With r²SCAN, we obtain for AlMoFe2 in Fm-3m an interband ε2 (3 eV) of 23 and an interband ε2 (5 eV) of 7.8.
With r²SCAN, we obtain for Al3Nb3N in Fd-3m an interband ε2 (0.5 eV) of 15, an interband ε2 (0.75 eV) of 23, an interband ε2 (1 eV) of 29, an interband ε2 (1.25 eV) of 26, an interband ε2 (1.5 eV) of 24 and an interband ε2 (2 eV) of 28.
With r²SCAN, we obtain for Zn3RuLa in P2_1/m an interband ε2 (0.5 eV) of 50, an interband ε2 (0.75 eV) of 32, an interband ε2 (1 eV) of 29, an interband ε2 (1.25 eV) of 28, an interband ε2 (1.5 eV) of 28 and an interband ε2 (2 eV) of 21.
Calculations on CrW3V2 in Cmmm with r²SCAN yield an interband ε2 (3 eV) of 22 and an interband ε2 (5 eV) of 24.
With r²SCAN, we obtain for ZnRh3Y4 in Pmmm an interband ε2 (0.5 eV) of 65, an interband ε2 (0.75 eV) of 44, an interband ε2 (1 eV) of 35, an interband ε2 (1.25 eV) of 26, an interband ε2 (1.5 eV) of 19 and an interband ε2 (2 eV) of 10.
With r2SCAN+rVV10, we obtain for Ca2Rh in I4/mmm an interband ε2 (3 eV) of 3.9 and an interband ε2 (5 eV) of 4.7.
With r²SCAN, we obtain for Al6Cu6Sc in Immm an interband ε2 (3 eV) of 17 and an interband ε2 (5 eV) of 7.7.
Calculations on InPd3Mn2 in Cmmm with r²SCAN yield an interband ε2 (3 eV) of 15 and an interband ε2 (5 eV) of 5.6.